First-principles data

We ran LAK on r2SCAN geometries on aluminum-doped 4H-SiC (P6_3mc) with [Al_Si] = 7.6×10²⁰ cm⁻³ (1.56% of that sublattice) (periodic array of neutral dopants, site beside 4 C (hexagonal), at the undoped r2SCAN lattice, site symmetry 3m, no spin-orbit coupling) (remark: not checked against measurements; another form is close in energy, and other methods may prefer it) and found that its valence band maximum relative to the Fermi level in the undoped crystal with the same hole density and a uniform neutralising background is 0.137 eV.

When an isolated pair of neutral Ga and Ta atoms (lowest electronic state found, classical scattering by the repulsive part of the potential, by centre-of-mass energy) is calculated with scalar-relativistic PBE0 (remark: not checked against measurements), the momentum transfer cross-section σ_mt at a collision energy of 100 eV is 4.48 Å², the momentum transfer cross-section σ_mt at a collision energy of 300 eV is 2.86 Å², the momentum transfer cross-section σ_mt at a collision energy of 1000 eV is 1.63 Å² and the momentum transfer cross-section σ_mt at a collision energy of 3000 eV is 0.918 Å².

We ran RPBE-D3//r2SCAN+rVV10 on SiMe3(NMe2) adsorbed on fluorinated monoclinic HfO2(001), with 7.6 bridging F per nm² (coverage 0.95 per nm², intact) (remark: not checked against measurements; one of several forms of this termination; the surface is metastable, as it has a lower form) and found that its electronic adsorption energy ΔE_ads, exothermic negative is -1.07 eV.

We ran ωB97M-V/SMD//B3LYP-D4 on the aqueous oxidation of the Si-Si bond of Si(SiH3)(SnH3)(OH)-SiH3 (a cluster model of SiGeSn) by H2O2 (3 further explicit waters, etchant at 1 mol/L, one-step oxidation) (remark: this method missed its lab check; a lower path may exist; probably too high, as this functional overestimates saddles with a long O-O bond) and found that its gas-phase electronic term ΔE‡_gas of the Gibbs energy of activation at 25 °C is 18.0 kJ/mol, its continuum solvation contribution to the Gibbs energy of activation at 25 °C is 56.5 kJ/mol, its contribution of the zero-point energy change to the free energy of activation at 25 °C is 5.4 kJ/mol, its thermal enthalpy correction to ΔG‡ (excluding ZPE) at 25 °C is -4.0 kJ/mol and its entropic contribution (−TΔS‡) to the Gibbs free energy of activation at 25 °C is 64.1 kJ/mol.